[MS-PBEl] Ta3Al4 (space group Immm): formation energy = -0.16 eV per atom
[HSE06] Cu₂GeSSe₂ (space group Cmc2₁): longest distance from Cu to its first shell of neighbours = 2.469 Å